{"compound": "rutile TiO2", "space_group": "P42/mnm", "system": "H_i-H_i associate, charge 0, spin 1, about C1 symmetry, nucleus: O with 3 Ti at 1.88 to 2.03 Å, 2.03 Å from the atom with the most spin", "method": "PBEsol on HSE06 geometries", "isotropic hyperfine parameter a for ¹⁷O [MHz]": 2.08, "anisotropic ¹⁷O hyperfine coupling constant b (A∥ = a + 2b) [MHz]": -0.88, "Voronoi atomic spin population ρ [electrons]": 0.010}
{"compound": "zincite (ZnO)", "system": "Ga_Zn-V_Zn associate, charge +1, spin 1, about Cs symmetry, nucleus: O with 3 Zn at 1.89 to 1.91 Å, 3.49 Å from the atom with the most spin", "method": "DD-PBE0 on HSE06 geometries", "isotropic hyperfine parameter a for ¹⁷O [MHz]": -4.18, "anisotropic ¹⁷O hyperfine coupling constant b (A∥ = a + 2b) [MHz]": -3.61, "C_Q(¹⁷O) [MHz]": 2.74, "Voronoi atomic spin population ρ [electrons]": 0.045}
{"compound": "alpha-quartz SiO2", "space_group": "P3221", "system": "Zr on Si's site next to a vacancy of O, charge +1, spin 1/2, about C1 symmetry, nucleus: O with 2 Si at 1.59 to 1.65 Å, 1.59 Å from the atom with the most spin", "method": "r2SCAN on HSE06 geometries", "remark": "this charge is never the stable one; in a test radical the isotropic part was over 25% off the all-electron value", "isotropic hyperfine parameter a for ¹⁷O [MHz]": -65.3, "anisotropic ¹⁷O hyperfine coupling constant b (A∥ = a + 2b) [MHz]": -12.4}
{"compound": "monoclinic HfO2", "system": "Mo_i, charge +2, spin 1, about Ci symmetry, nucleus: O with 1 Mo at 2.08 Å and 3 Hf at 2.10 to 2.22 Å, 2.08 Å from the atom with the most spin, mean of 2 alike", "method": "DD-PBE0 on HSE06 geometries", "remark": "the ground state is unsure", "isotropic hyperfine parameter a for ¹⁷O [MHz]": -0.96, "anisotropic ¹⁷O hyperfine coupling constant b (A∥ = a + 2b) [MHz]": -3.50, "C_Q(¹⁷O) [MHz]": -1.76, "Voronoi atomic spin population ρ [electrons]": 0.063}
{"compound": "InGaZnO4", "space_group": "P2/m", "system": "Zn on Ga's site next to interstitial H, Ga and Zn ordered in rows, charge +1, spin 1/2, about C1 symmetry, nucleus: O with 2 Ga at 1.90 to 2.14 Å and 2 Zn at 1.98 to 2.02 Å, 2.62 Å from the atom with the most spin", "method": "HSE06 hybrid DFT", "isotropic hyperfine parameter a for ¹⁷O [MHz]": -12.3, "anisotropic ¹⁷O hyperfine coupling constant b (A∥ = a + 2b) [MHz]": -13.3, "C_Q(¹⁷O) [MHz]": -2.52, "η_EFG": 0.86, "Voronoi atomic spin population ρ [electrons]": 0.074, "N_s↑ − N_s↓ in the atom's PAW sphere [electrons]": 0.002}
{"compound": "α-Al2O3", "space_group": "R-3c", "system": "V_Al, charge -2, spin 1/2, about C1 symmetry, nucleus: O with 3 Al at 1.77 to 1.84 Å, 2.7 Å from the atom with the most spin", "method": "HSE06 hybrid DFT", "isotropic hyperfine parameter a for ¹⁷O [MHz]": -4.54, "anisotropic ¹⁷O hyperfine coupling constant b (A∥ = a + 2b) [MHz]": -4.59, "C_Q(¹⁷O) [MHz]": 3.98, "η_EFG": 0.16, "Voronoi atomic spin population ρ [electrons]": 0.024, "N_s↑ − N_s↓ in the atom's PAW sphere [electrons]": 0.001}
{"compound": "baddeleyite (ZrO2)", "system": "C_O-V_O associate, charge -1, spin 1/2, on the O site with 4 Zr at a mean 2.21 Å and the O site with 3 Zr at a mean 2.09 Å, about C1 symmetry, nucleus: O with 3 Zr at 2.05 to 2.16 Å, 3.6 Å from the atom with the most spin", "method": "r2SCAN on HSE06 geometries", "remark": "in a test radical the isotropic part was over 25% off the all-electron value", "isotropic hyperfine parameter a for ¹⁷O [MHz]": -10.1, "anisotropic ¹⁷O hyperfine coupling constant b (A∥ = a + 2b) [MHz]": -2.52}
{"compound": "ordered Hf0.5Zr0.5O2", "space_group": "Pc", "system": "La_Hf, polar orthorhombic phase, Hf and Zr in alternate (001) planes, charge +1, spin 1, about C1 symmetry, nucleus: O with 1 O at 2.08 Å, 2 Hf at 2.20 to 2.26 Å and 2 Zr at 2.21 to 2.32 Å, 6.37 Å from the atom with the most spin", "method": "HSE06 hybrid DFT", "remark": "a lower, rearranged state exists; the defect's images may have set the spin's place", "isotropic hyperfine parameter a for ¹⁷O [MHz]": -34.7, "anisotropic ¹⁷O hyperfine coupling constant b (A∥ = a + 2b) [MHz]": -32.0, "C_Q(¹⁷O) [MHz]": -6.17, "η_EFG": 0.25, "Voronoi atomic spin population ρ [electrons]": 0.390, "N_s↑ − N_s↓ in the atom's PAW sphere [electrons]": 0.011}